{"formula": "V3Rh2Ir", "sg": "Cmmm", "xc": "r²SCAN", "distance between the nearest vanadium and iridium atoms [Å]": 2.65, "distance between the nearest vanadium and rhodium atoms [Å]": 2.65}